Computed values

| formula | symmetry | case | theory | remark | surface energy γ [J/m2] |
|---|---|---|---|---|---|
| RbLiSnF6 (11-20) surface | P312, #149 | 10.8 Å thick film | r2SCAN+SOC | doubtful: it includes the strain energy of another functional's geometry | 0.76 |
| RuRh2Pt (100) surface | I-4m2, #119 | 3.8 Å thick film | DFT-HSE06 | doubtful: it includes the strain energy of another functional's geometry | 2.62 |
| TaMo | I4/mmm | (110) surface, 11.2 Å film | DFT-PBEsol | - | 3.60 |
| ScRhPtZn (110) surface | F-43m, #216 | 4.4 Å thick film | DFT-PBEsol | - | 1.58 |
| Sc3Pd2Ni (10-10) surface | P-3m1, #164 | 3.9 Å thick film | DFT-r2SCAN | - | 1.48 |
| Fe2Ge (10-10) surface | P-62m, #189 | 17.1 Å thick film | DFT-PBEsol | - | 2.12 |
| MgZrSb2 (10-10) surface | P-3m1, #164 | 3.5 Å thick film | DFT (LDA) | doubtful: it includes the strain energy of another functional's geometry | 1.12 |
| NiCu5 (100) surface | C2/m, #12 | 11.3 Å thick film | DFT-PBEsol | - | 1.92 |
| Co2PdNi5 (11-20) surface | R3m, #160 | 3.8 Å thick film | DFT-r2SCAN | - | 2.21 |
| CoAl6Ge2 (10-10) surface | P-62m, #189 | 23.0 Å thick film | DFT-PBEsol | - | 0.91 |
| MnFe3 (110) surface | P4/mmm, #123 | 3.9 Å thick film | MEAM (force field) | - | 2.01 |
| K2AuAgO4 (010) surface | Amm2, #38 | 10.7 Å thick film | DFT-r2SCAN | - | 0.25 |
| Ga3Al2P4Sb (010) surface | Imm2, #44 | 4.0 Å thick film | r2SCAN+rVV10 | - | 0.78 |
| Mg2Au4CuSn | R-3m | (10-10) surface, 5.3 Å film | DFT-PBEsol | - | 0.86 |
| Ti4Fe5Ga (110) surface | P4/mmm, #123 | 6.2 Å thick film | DFT-PBEsol | - | 2.69 |
| ScNbGe (001) surface | I4/mmm, #139 | 22.2 Å thick film | HSE12 | doubtful: it includes the strain energy of another functional's geometry | 1.01 |
| HfNbInC | P-3m1 | (11-20) surface, 8.1 Å film | DFT-PBEsol | - | 2.45 |
| AgZnVO4 (100) surface | I-4, #82 | 10.1 Å thick film | DFT-r2SCAN | - | 0.55 |
| nickel monoboride (NiB) | I4_1/amd, #141 | (110) facet, 4.1 Å thick film | MACE-MPA-0 (machine-learned potential) | - | 1.66 |
| ordered Hf0.5Zr0.5Ga (110) surface | I4_1md, #109 | 4.1 Å thick film | TM | doubtful: it includes the strain energy of another functional's geometry | 2.08 |
| Ta2VO6 (11-20) surface | P-31m, #162 | 7.7 Å thick film | PET-OMat-S (machine-learned potential) | - | 1.27 |
| CaCo2Sn2 | I4/mmm | (100) surface, 4.2 Å film | DFT-r2SCAN | - | 0.80 |
| Li8Pb3 | C2/m | (110) surface, 12.1 Å film | HISS | doubtful: it includes the strain energy of another functional's geometry | 0.73 |
| LaAu2In2 (100) surface | I4/mmm, #139 | 8.7 Å thick film | SOGGA | doubtful: it includes the strain energy of another functional's geometry | 1.04 |